Computed values

We ran PBEsol on monoclinic CuP2 (space group P21/c) ([010] axis strained uniaxially by +0.8%) (remark: doubtful) and found that its static permittivity is 17.8. When layered α-AlLiO2 ((11-20) plane strained biaxially by +1%, remaining dimensions unchanged) is calculated with LDA, the static permittivity is 11.6. When cubic SnF2 (space group Fm-3m) is calculated with LDA, the static permittivity is 202.6. We ran PBEsol on K2GeF6 (space group P-3m1) and found that its static permittivity is 7.5. When hexagonal VAlC2 (space group P63mc) is calculated with PBEsol (remark: doubtful), the static permittivity is 30.5. We ran PBE on cubic Zr3N4 (space group I-43d) and found that its static permittivity is 15.9. In experiments on Zr3N4 (amorphous), the static permittivity is 36 (film, grown by atomic layer deposition). We ran PBEsol on trigonal InAl2Y3N6 (space group P31m) and found that its static permittivity is 12.9. We ran r2SCAN on TiSiC2 (space group P3m1) and found that its static permittivity is 17.8. When rhombohedral AlBN2 (space group R3m) is calculated with PBE, the static permittivity is 10.4. We ran PBEsol on cubic ZrBaO3 (-1% (110) biaxial strain) (remark: doubtful) and found that its static permittivity is 55.7. Experiment gives unstrained ZrBaO3 (Pm-3m) a static permittivity of 43 (ceramic, at 1 MHz). When tetragonal NbKO2S (space group P4mm) is calculated with PBE, the static permittivity is 219.4. We ran r2SCAN on Ag3IBr2 (space group P-3m1) and found that its static permittivity is 14.1.